DFT results

Q: What does r²SCAN give for AgCuSe2 [No. 14]?
A: The reflectance (589 nm) is 49.48 %, the refractive index n (λ = 589 nm) is 1.729, the extinction coefficient κ (λ = 589 nm) is 2.499, the refractive index n (λ = 193 nm) is 1.643 and the extinction coefficient κ (λ = 193 nm) is 1.799.

Task: estimate the GGA-PBEsol result for HfCrN [No. 129] (+2% uniaxial strain along [001]).
Answer: volume 11.8 Å³ per atom